Computed values

Compound; System; Method; Remark; Base-10 logarithm of the per-site net rate in s⁻¹ at 150 °C, assuming no competing reactions; Base-10 logarithm of the per-site net rate in s⁻¹ at 250 °C, assuming no competing reactions; Base-10 logarithm of the per-site net rate in s⁻¹ at 350 °C, assuming no competing reactions
amorphous SiO2 with a methylated surface, used as a model of SiOCH, having 2.8 Si-CH3 and 1.4 OH per square nanometer; "reaction [CHO2]* + Ru(EtCp)2 → EtCp* + [CHO2]Ru(EtCp) (Ru(EtCp)2 = bis(ethylcyclopentadienyl)ruthenium) at a full inhibitor layer of HCOOH (bound by HCOOH + OH* → CHO2* + H2O; 1.4 per nm²), less one molecule per cell,, 1.45 nm² cell, gas at 10 Pa"; transition-state theory on ωB97M-V//r²SCAN+rVV10; "not checked against measurements; from a constrained structure, not a true saddle; one patch of a glass that a learned potential made; the slab may have a lower form; with estimated vibrations"; -37.3; -30.4; -25.7